{"compound": "NaLiS2", "space_group": "I-4m2", "method": "PBEsol", "ρ [g/cm^3]": 1.559, "⟨d_NN⟩ [Å]": 2.381, "average distance between Li and its 4 nearest neighbours [Å]": 2.656, "average distance between Na and its 4 nearest neighbours [Å]": 2.656}
{"compound": "Ca2PdAu", "space_group": "P4/mmm", "method": "r2SCAN+D3(BJ)-ATM", "mean density of states in a window of roughly ±0.4 eV centred on E_F [states/eV per atom]": 0.422}
{"compound": "YFeSi (1 0 0) surface", "space_group": "P4/nmm", "system": "t_film = 8.0 Å", "method": "AM05", "magnetization M [μ_B/atom]": 0.20}
{"compound": "CaMg4Ge3", "space_group": "P4/mmm", "method": "MACE-MPA-0 (machine-learned potential)", "volume per atom [A^3/atom]": 22.2}
{"compound": "InAlPAs", "space_group": "Pmm2", "method": "r²SCAN", "E_form [eV/atom]": -0.50}
{"compound": "SrMg2PtGa", "space_group": "I4mm", "method": "r²SCAN", "mean density of states in a window of roughly ±0.2 eV centred on E_F [states/eV per atom]": 0.504}
{"compound": "ScPt6Al", "space_group": "P4/mmm", "system": "neutral platinum on the aluminum site (PtAl), 32-atom simulation cell", "method": "HSE06", "mean density of states in a window of roughly ±0.4 eV centred on E_F [states/eV per atom]": 0.604}
{"compound": "TaNb4Ga3", "space_group": "I4/mcm", "system": "(101) surface, 11.3 Å film", "method": "HSE06", "remark": "doubtful: it includes the strain energy of another functional's geometry", "E_surf [J m⁻²]": 2.36}
{"compound": "Ga5Ge (0 1 0) surface", "space_group": "Cmmm", "system": "t_film = 17.9 Å", "method": "r²SCAN", "⟨d_NN⟩ [Å]": 2.750, "separation of the film's two opposite outermost atomic planes [Å]": 15.79, "shortest interatomic distance d_min [Å]": 2.730}
{"compound": "Pd4Cu5 (0 1 0) surface", "space_group": "Immm", "system": "t_film = 8.0 Å", "method": "MEAM (force field)", "E_surf [J m⁻²]": 1.76}
{"compound": "AgTlS", "space_group": "Pnma", "system": "neutral copper interstitial defect (Cu_i), 24-site supercell, all Δμ = 0 relative to the elemental phases", "method": "r2SCAN+SOC", "remark": "doubtful: it includes the strain energy of another functional's geometry", "energy of formation [eV]": 0.87}
{"compound": "Cd2HgSSe2", "space_group": "P3m1", "system": "Sb substituting for Se (next to 1 Cd and 3 Hg), 1 in 8", "method": "r²SCAN", "remark": "doubtful: the moment doesn't fit the electron count, so bands are partly filled on this k-mesh", "total spin magnetic moment of the cell [μB]": 0.556, "largest local magnetic moment (spin contribution) [μB]": 0.134}
{"compound": "HgZn6S5Se2", "space_group": "Cm", "system": "N substituting for S (site 1 of 5), 1 in 15", "method": "PBEsol", "remark": "doubtful: it relaxed to a cell whose proportions differ from the given one's by over 8%", "total spin magnetic moment of the cell [μB]": 0.152, "largest local magnetic moment (spin contribution) [μB]": 0.027}
{"compound": "LaIr3Pt2", "space_group": "P6/mmm", "system": "neutral Ir-on-Pt antisite, 36-atom cell", "method": "r²SCAN", "average outward displacement of the defect's nearest neighbors [Å]": -0.026, "max. displacement of host atoms [Å]": 0.026}
{"compound": "Ba2SeTe", "space_group": "Pmmn", "method": "r²SCAN", "length of lattice vector a [Å]": 4.827, "cell parameter along the b axis [Å]": 6.882, "lattice constant c [Å]": 9.714}
{"compound": "MgLa2GeO6", "space_group": "R-3", "system": "niobium substitutional on germanium (NbGe), site fraction 1/4", "method": "PBEsol", "calculated largest energy gap near the Fermi level [eV]": 3.207, "calculated gap between the highest occupied and lowest unoccupied levels [eV]": 0.460}
{"compound": "RhSn4", "space_group": "C2/m", "method": "BEEF-vdW", "mean density of states in a window of roughly ±0.4 eV centred on E_F [states/eV per atom]": 0.419}
{"compound": "MoCu5", "space_group": "P4/mmm", "method": "r²SCAN", "remark": "doubtful", "mean density of states in a window of roughly ±0.4 eV centred on E_F [states/eV per atom]": 0.460}
{"compound": "TaNbMo2 (0 1 0) surface", "space_group": "Cmm2", "system": "t_film = 6.9 Å", "method": "r²SCAN", "⟨d_NN⟩ [Å]": 2.717, "separation of the film's two opposite outermost atomic planes [Å]": 4.637, "shortest interatomic distance d_min [Å]": 2.680}
{"compound": "TiWMoAl (1 1 0) surface", "space_group": "F-43m", "system": "t_film = 8.8 Å", "method": "r²SCAN", "E_surf [J m⁻²]": 2.28}
{"compound": "Ta2RuN3", "space_group": "P-62m", "system": "(10-10) surface, 17.7 Å film", "method": "r²SCAN", "mean density of states in a window of roughly ±0.2 eV centred on E_F [states/eV per atom]": 0.499}
{"compound": "LiCa2NSe", "space_group": "P4/mmm", "method": "CAM-B3LYP", "calculated largest energy gap near the Fermi level [eV]": 4.753, "calculated gap between the highest occupied and lowest unoccupied levels [eV]": 4.753}
{"compound": "Nb2CuC", "space_group": "P63/mmc", "system": "neutral Nb vacancy, 32-atom cell", "method": "optB86b-vdW", "mean density of states in a window of roughly ±0.4 eV centred on E_F [states/eV per atom]": 0.672}
{"compound": "Zr10AlSn5", "space_group": "C2", "system": "pair in the middle configuration", "method": "HSE06", "remark": "doubtful: it includes the strain energy of another functional's geometry", "pair interaction energy (negative = attractive) [eV]": 0.021}